DFT results

With r²SCAN+rVV10, we obtain for N₂H₄ adsorbed on α-quartz SiO₂(0001) with 9.7 × 10¹⁴ geminal silanols per cm² (undissociated, 0.70 molecules/nm²) a net Bader charge on the adsorbate of 0.09 e and a vacuum level shift on adsorption of -0.75 eV. With r²SCAN-D4//ωB97X-D3(BJ), we obtain for the gas-phase dissociative ionization e⁻ + GaMe2Br → GaMeBr + CH3⁺ + 2 e⁻ (remark: not checked against measurements) a thermochemical threshold energy at 0 K of 13.06 eV. With PBEsol ΔSCF on r²SCAN geometries, we obtain for an Au substitutional on Ga in InGaZnO₄ (indium gallium zinc oxide) [P2/m] (Ga and Zn ordered in rows, charge 0, atom: O with 2 Zn at 1.91 Å and 1 Ga at 1.92 Å, 2.5 Å from the defect) (remark: such values missed their lab check) a core-level O 1s binding-energy shift (relative to the same site in the perfect crystal) of -0.84 eV and a core-level O 1s binding-energy shift (relative to the mean over O's sites in the perfect crystal) of -0.74 eV. With binary-encounter-Bethe (BEB) theory on Hartree-Fock orbitals with an ωB97M-V threshold, we obtain for gaseous GeCl3(O2CH) (name: trichloro(formato)germane) (remark: not checked against measurements) an electron-impact ionization rate coefficient (Maxwellian electrons, kT = 2 eV) of 1.8e-16 m³/s, an electron-impact ionization rate coefficient (Maxwellian electrons, kT = 3 eV) of 1.9e-15 m³/s, an electron-impact ionization rate coefficient (Maxwellian electrons, kT = 5 eV) of 1.6e-14 m³/s and an electron-impact ionization rate coefficient (Maxwellian electrons, kT = 10 eV) of 9.4e-14 m³/s. Calculations on gaseous SnCl4(NMe3) with PBE0-D3(BJ) yield a Sn-Cl distance (centre to ligand) of 2.339 Å, a Sn-N distance (centre to ligand) of 2.401 Å, an intrinsic atomic orbital charge on the central Sn of 1.27 e and a Bader charge on the central Sn of 2.10 e. With harmonic transition-state theory on rev-vdW-DF2, we obtain for the elementary step NH₃* + Cl* → NH₂* + HCl* on Hf/N-terminated HfN(100) (remark: this method missed its lab check on barriers; the program warned about an electronic state; freeing the products takes more than this barrier; a lower minimum lies just before the saddle; a reactant or product has no intact minimum) a log10 of the forward rate constant in s⁻¹ (200 °C, per site at unit coverages) of -7.2, a log10 of the forward rate constant in s⁻¹ (300 °C, per site at unit coverages) of -3.9 and a log10 of the forward rate constant in s⁻¹ (400 °C, per site at unit coverages) of -1.5. With harmonic transition-state theory on RPBE//rev-vdW-DF2, we obtain for the reaction CH3C(O)CHCHCHCH* + O* → CH3C(O)CHCHCHC* + OH* on Ru(0001) (remark: close to its periodic image, so may depend on the cell's size) a log10 of the forward rate constant in s⁻¹ (200 °C, per site at unit coverages) of -0.4, a log10 of the forward rate constant in s⁻¹ (300 °C, per site at unit coverages) of 2.0, a log10 of the forward rate constant in s⁻¹ (400 °C, per site at unit coverages) of 3.7 and a log10 of the backward rate constant in s⁻¹ (300 °C, per site at unit coverages) of 5.3. Calculations on ZrCl₄ on unpassivated RuAl(110) (undissociated, 1.00 molecules/nm²) with rev-vdW-DF2 yield a shortest bond from adsorbate Zr to surface Ru of 2.33 Å. With B2GP-PLYP-D3(BJ)//ωB97X-D3(BJ), we obtain for the gas-phase dissociative ionization e⁻ + GaCl3(thf) → GaCl3 + THF⁺ + 2 e⁻ (thf: tetrahydrofuran) (remark: not checked against measurements) a thermochemical threshold energy at 0 K of 10.63 eV. With DD-RSH-CAM, we obtain for an interstitial F atom in tetragonal perovskite barium metatitanate (remark: the perfect host is probably unstable at 0 K) a distance from the F atom to its nearest neighbour, Ti (charge +1) of 2.03 Å and a distance from the F atom to its nearest neighbour, Ti (charge -1) of 1.90 Å. With TASK, we obtain for an N vacancy near the interface of pseudomorphic Al0.25Ga0.75N on GaN(0001) (3.6 Å into the GaN from interface 2, the N face, (000-1), of GaN against Al0.25Ga0.75N, at a site bonded to 4 Ga) (remark: one site in one model; a metastable level in HSE06; the same calculation in HSE06 missed its lab check) a transition level above valence band of GaN (+3/+2) of 0.06 eV. With rev-vdW-DF2, we obtain for Me3Ga on the clean (110) face of NiAl (coverage 1.08 per nm², reacted: split into GaC2H6 (on Ni) and CH3 (on Al and Ni), 1 Ga-C bond opened) (remark: the same calculation in r2SCAN+rVV10 missed its lab check) a reactive adsorption energy from the gas (negative if exothermic) of -1.09 eV.